First-principles data

With WC, we obtain for rhombohedral In2CdCs4Cl12 (R-3m) (remark: doubtful: it includes the strain energy of another functional's geometry) a formation energy from the elements of -1.58 eV/atom.

Calculations on monoclinic C4H12Br4CuN2 (C2/c) (under 6 GPa pressure) with r2SCAN+D4 yield a net spin moment of 0.04 Bohr magnetons per atom.

With r2SCAN+D3(BJ), we obtain for monoclinic Mo3Nb2Se10 (Cm) (-3.6% biaxial strain parallel to (001)) an average volume per atom of 19.7 Å3/atom.

Calculations on tetragonal Ga2AgIr4Fe (P4/mmm) with MACE-MPA-0 (machine-learned potential) (remark: doubtful: it relaxed to a cell whose proportions differ from the given one's by over 8%) yield a bulk modulus B of 225 GPa.

Calculations on monoclinic ordered Al0.25In0.75S (C2/m) (Cm-ordered, unlike-pair fraction 50%) with HSE yield a theoretical bandgap of 2.16 eV.

Calculations on CoRuCrO4 (Imma) with PBE+U yield a formation energy from the elements of -1.66 eV/atom.

With r2SCAN+D3(BJ), we obtain for triclinic C5H5NS3 (P-1) a hole effective mass m_h* harmonically averaged over directions of 3.624 m_e.

Calculations on cubic ZnRuBa2O6 (Fm-3m) with PBEsol+DMFT (remark: not the ground state) yield a largest long-lived d-shell local moment in the paramagnetic state of 1.342 μ_B, an instantaneous d-shell moment (maximum over sites) of 2.059 μ_B and a quasiparticle mass enhancement of 2.070.